With r2SCAN meta-GGA, we obtain for an O atom (bonded to 2 In and 1 Ga at 1.82 to 2.13 Å) in reduced-density amorphous InGaZnO$_{4}$ (ρ = 4.75 g cm⁻³) (defect-free, quenched sample 2) (remark: such values missed their lab check; a learned potential made the glass) a ¹⁷O QCC (C_Q) of 4.55 MHz and an asymmetry parameter η of the electric field gradient tensor of 0.63.